DFT results

| Compound | System | Method | Remark | Energy of the transition state less that on the clean surface, both relative to the gas [eV] |
|---|---|---|---|---|
| the reaction N2* → 2 N* on Mo(110) precovered with 10.7 F per nm² | 1.12 nm² cell | r2SCAN+rVV10//rev-vdW-DF2 | the same calculation in rev-vdW-DF2 missed its lab check on clean surfaces' barriers; the layer has a lower arrangement that the search missed; the layer rearranges into a higher form than its reference, and a lower one may exist | 0.76 |
| reaction Ru(Me-amd)2(CO)2* → Ru(Me-amd)(CO)2* + Me-amd* on Ru(0001) precovered with 10.1 H per nm² | 1.59 nm² cell, Me-amd: N,N'-dimethylacetamidinate | r2SCAN+rVV10//rev-vdW-DF2 | the same calculation in rev-vdW-DF2 missed its lab check on clean surfaces' barriers; the search may have missed a lower arrangement of the layer; DFT didn't follow the whole path; the clean surface's value is doubtful | 0.81 |
| reaction RhCp(CO)2* → Rh(CO)2* + (Cp)* on Rh(111) precovered with 1.3 (Cp) per nm² | periodic surface cell of 1.57 square nanometres | optB88-vdW//rev-vdW-DF2 | the same calculation in rev-vdW-DF2 missed its lab check on clean surfaces' barriers; DFT didn't follow the whole path; the clean surface's value is doubtful | -0.02 |